Formula & Space group & System & Method & Quadrupole coupling eQVzz/h of ²⁷Al [MHz] & Net spin on the atom (in its Voronoi cell) [electrons] \\
\hline
wurtzite AlN & P63mc & B on Al's site next to Li on Al's site, charge 0, spin 1, about C1 symmetry, nucleus: Al with 4 N at 1.87 to 1.91 Å, 3.03 Å from the atom with the most spin & DD-PBE0 on HSE06 geometries & 4.98 & -0.001 \\
α-Al2O3 & R-3c & Na on Al's site, charge 0, spin 1, about C1 symmetry, nucleus: Al with 6 O at 1.83 to 2.00 Å, 1.86 Å from the atom with the most spin, mean of 2 alike & r²SCAN on HSE06 geometries & -2.02 & -0.005 \\